DFT results

With PBEsol, we obtain for a sheet of germanium monoselenide (in-plane εxx = εyy = +1.6%) a ΔE vs. the undeformed cell of 4.006 meV/atom and an avg. in-plane σ2D (tension > 0) of 1.018 N/m. Calculations on Hg2ZnTe3 (Imm2) (-2.25% uniaxial strain along [100], other dimensions held) with MACE-MPA-0 (machine-learned potential) yield a ΔE vs. the undeformed cell of 3.457 meV/atom and an axial stress under uniaxial loading (tensile positive) of -1.448 GPa. Calculations on SnMgSTe (R3m) ((0001) biaxial strain, ε = -0.5%) with r²SCAN+rVV10 yield a ΔE vs. the undeformed cell of 0.337 meV/atom and a mean biaxial stress (tension positive) of -0.435 GPa. Calculations on MnFe2 (Fmmm) (+1.6% biaxial strain in the (010) plane) with MEAM (force field) yield a ΔE vs. the undeformed cell of 5.275 meV/atom and a mean biaxial stress (tension positive) of 4.302 GPa. With MACE-MPA-0 (machine-learned potential), we obtain for ordered Na₀.₅Li₀.₅VSe₂ (P2/m) (+1.5% axial strain along [001] at fixed cross-section) a ΔE vs. the undeformed cell of 1.068 meV/atom and an axial stress under uniaxial loading (tensile positive) of 1.138 GPa. Calculations on gallium(III) arsenide (uniaxial strain ε = +3% along [110]) with PBE+D3(BJ) yield a ΔE vs. the undeformed cell of 6.607 meV/atom and an axial stress under uniaxial loading (tensile positive) of 3.033 GPa. With PET-OMAD-S (machine-learned potential), we obtain for a sheet of NbWS₄ (in-plane uniaxial ε = -1%, ⊥ shortest lattice translation) a ΔE vs. the undeformed cell of 0.893 meV/atom and a uniaxial stress as force per unit width (positive for tension) of -0.954 N/m. Calculations on In₃Ga₃As₅Sb (Cm) (uniaxial strain ε = +1.5% along [010]) with PET-MAD-S 1.6 (machine-learned potential) yield a ΔE vs. the undeformed cell of 1.373 meV/atom and an axial stress under uniaxial loading (tensile positive) of 1.136 GPa. With MACE-MPA-0 (machine-learned potential), we obtain for copper indium ditelluride (C2/m) ((100) biaxial strain, ε = +0.5%) a ΔE vs. the undeformed cell of 0.249 meV/atom and a mean biaxial stress (tension positive) of 0.310 GPa. With PET-MAD-S 1.6 (machine-learned potential), we obtain for ordered W₀.₇₅Mo₀.₂₅Si₂ (P2/m) ((010) biaxial strain, ε = +3%) a ΔE vs. the undeformed cell of 35.97 meV/atom and a mean biaxial stress (tension positive) of 13.63 GPa. Calculations on hexagonal-diamond Ge (P63/mmc) (+1.2% biaxial strain in the (0001) plane) with PET-MAD-S 1.6 (machine-learned potential) yield a ΔE vs. the undeformed cell of 2.897 meV/atom and a mean biaxial stress (tension positive) of 1.639 GPa. Calculations on marcasite-type osmium diphosphide (Pnnm) (uniaxial strain ε = +2% along [100]) with r²SCAN yield a ΔE vs. the undeformed cell of 6.741 meV/atom and an axial stress under uniaxial loading (tensile positive) of 7.340 GPa. With PBEsol, we obtain for rock-salt InSb (Fm-3m) (+1% uniaxial strain along [111], other dimensions held) a ΔE vs. the undeformed cell of 0.416 meV/atom and an axial stress under uniaxial loading (tensile positive) of 0.571 GPa. With PBEsol, we obtain for a sheet of InGaSSe (+1.5% biaxial strain in its plane) a ΔE vs. the undeformed cell of 3.527 meV/atom and an avg. in-plane σ2D (tension > 0) of 1.142 N/m. Calculations on CSi₃ (P4̄m2) ([100], [001] shear strain component = +2.25%) with Tersoff (force field) (remark: doubtful: it relaxed to a cell whose proportions differ from the given one's by over 8%) yield a ΔE vs. the undeformed cell of 2.502 meV/atom and a τ of 2.496 GPa. Calculations on hexagonal delafossite copper scandium oxide ((0001) biaxial strain, ε = -2%) with PET-OMat-S (machine-learned potential) yield a ΔE vs. the undeformed cell of 7.470 meV/atom and a mean biaxial stress (tension positive) of -4.695 GPa. Calculations on ScCu3In2O6 (C2/m) (-0.8% biaxial strain in the (001) plane) with PBEsol yield a ΔE vs. the undeformed cell of 1.160 meV/atom and a mean biaxial stress (tension positive) of -1.499 GPa. With MEAM (force field), we obtain for Co5Pd3 (C2/m) (-4.5% uniaxial strain along [010]) a ΔE vs. the undeformed cell of 23.11 meV/atom and an axial stress under uniaxial loading (tensile positive) of -13.81 GPa. With PBEsol, we obtain for Y₃Ge₆N₁₁ (P4bm) ((001) in-plane biaxial strain of +1.5%, no out-of-plane cell relaxation) (remark: doubtful) a ΔE vs. the undeformed cell of 3.551 meV/atom. With PBEsol, we obtain for beta-germanium(IV) nitride (P6₃/m) ((0001) biaxial strain, ε = -2.4%) a ΔE vs. the undeformed cell of 18.43 meV/atom and a mean biaxial stress (tension positive) of -10.08 GPa. Calculations on ScAlN2 (P4/mmm) (+1.6% biaxial strain in the (110) plane) with PBE yield a ΔE vs. the undeformed cell of 6.275 meV/atom and a mean biaxial stress (tension positive) of 6.128 GPa. With MACE-MPA-0 (machine-learned potential), we obtain for ordered In₀.₅Ga₀.₅P₀.₅Sb₀.₅ (R3m) ((0001) biaxial strain, ε = -0.75%) a ΔE vs. the undeformed cell of 1.160 meV/atom and a mean biaxial stress (tension positive) of -0.894 GPa. With PET-OMat-S (machine-learned potential), we obtain for Ti₂IrCo₂Al (Amm2) ((100) in-plane biaxial strain of +1.5%, no out-of-plane cell relaxation) a ΔE vs. the undeformed cell of 6.892 meV/atom and a mean biaxial stress (tension positive) of 5.184 GPa. Calculations on PtS2 (P-3m1) (+1.6% biaxial strain in the (0001) plane) with GFN1-xTB (tight binding) yield a ΔE vs. the undeformed cell of 0.922 meV/atom and a mean biaxial stress (tension positive) of 0.761 GPa. Calculations on ordered CdS₀.₆Se₀.₄ (R3m) (uniaxial strain ε = +1.5% along [0001]) with Stillinger-Weber (force field) yield a ΔE vs. the undeformed cell of 1.834 meV/atom and an axial stress under uniaxial loading (tensile positive) of 1.507 GPa. With SevenNet-l3i5 (machine-learned potential), we obtain for Sr₂TiRuO₆ (P4/mmm) (uniaxial strain ε = +1.5% along [100]) a ΔE vs. the undeformed cell of 1.682 meV/atom and an axial stress under uniaxial loading (tensile positive) of 2.902 GPa. Calculations on MgZn₄CdO₆ (P3m1) ((0001) biaxial strain, ε = -0.8%) with PBEsol (remark: doubtful: it includes the strain energy of another functional's geometry) yield a ΔE vs. the undeformed cell of -2.075 meV/atom. With GFN1-xTB (tight binding), we obtain for Ga7P5As2 (R3m) (-1.5% biaxial strain in the (10-10) plane) a ΔE vs. the undeformed cell of 4.166 meV/atom and a mean biaxial stress (tension positive) of -1.980 GPa. Calculations on CsCl-type caesium hydride ([110], [001] shear strain component = +0.75%) with MACE-MPA-0 (machine-learned potential) yield a ΔE vs. the undeformed cell of 0.027 meV/atom and a τ of 0.041 GPa. Calculations on willemite-II Si3N4 (I-43d) (-1.5% biaxial strain in the (111) plane) with GFN1-xTB (tight binding) yield a ΔE vs. the undeformed cell of 6.449 meV/atom and a mean biaxial stress (tension positive) of -6.711 GPa. With PET-MAD-S 1.6 (machine-learned potential), we obtain for wurtzite mercuric sulfide (-3.6% axial strain along [112̄0] at fixed cross-section) a ΔE vs. the undeformed cell of 7.909 meV/atom and an axial stress under uniaxial loading (tensile positive) of -2.661 GPa. Calculations on cubic perovskite potassium niobium oxide ((001) biaxial strain, ε = +0.75%) with AM05 yield a ΔE vs. the undeformed cell of 1.658 meV/atom and a mean biaxial stress (tension positive) of 3.283 GPa.